Calculated properties

When BaMn4FeGeP2 [P4/mmm] is calculated with r2SCAN, the B0 is 62 GPa.
When a SrYMgTaO6(11-2) slab [No. 2] is calculated with r2SCAN, the E_surf is 1.36 J/m².
When LaAgOTe [P4/nmm] is calculated with r²SCAN+rVV10, the formation energy from the elements is -2.13 eV per atom.
When NaCuTe [No. 109] is calculated with r2SCAN, the B0 is 41 GPa.
When Ge2Ir4O3 [No. 2] is calculated with r2SCAN, the B0 is 90 GPa.
We ran r2SCAN on K2ZrO2(O2) [No. 2] (spin polarization neglected) and found that its average volume per atom is 16.8 Å³ per atom.
When Ta16Ru7 [No. 139] is calculated with r2SCAN, the average volume per atom is 16.6 Å³ per atom.
We ran r²SCAN, initial state alone on K2Ca9Ni6Ru18P24 [No. 35] (element: P) and found that its mean initial-state EB(P 2p3/2) is 128.93 eV and its largest initial-state P 2p3/2 core-level shift between any two sites is 0.86 eV.
When AuGa8Br8Cl7 [No. 1] is calculated with rev-vdW-DF2, the average volume per atom is 28.8 Å³ per atom.
When Y11W12SbO48 [No. 8] is calculated with HSE06 (remark: the magnetic order is undecided), the highest magnetic moment on any atom is 0.41 μB, the saturation magnetization is 0.02 T and the ferromagnetic stabilization energy relative to the lowest competing magnetic order is -1 meV per magnetic atom.
When Ti2CO [No. 141] is calculated with r2SCAN, the average volume per atom is 10.0 Å³ per atom.
When hydrogen at an interstitial site in ScGa6 [No. 125] is calculated with r2SCAN, the binding energy (BE) of one additional H atom is -0.53 eV, the change in cell volume induced by one extra hydrogen atom is 5.9 Å³ and the change in total magnetic moment of the cell on adding one H atom is 0.00 μB.
We ran r²SCAN+D4 on Ra2PO2N2H [No. 19] and found that its formation energy from the elements is -1.83 eV per atom.
When Rb5Li4CuMg2Zn3TeS9 [No. 1] is calculated with r²SCAN+rVV10, the magnetic moment per atom is 0.00 μB per atom.
We ran r2SCAN on the (0001) surface of Al4Si13C15PN3 [P3] (remark: may be polar) and found that its E_surf is 3.34 J/m².
We ran r2SCAN on the (110) surface of CsC6O3NH4 [P21/c] (remark: perhaps lowered by a distortion) and found that its E_surf is 0.17 J/m².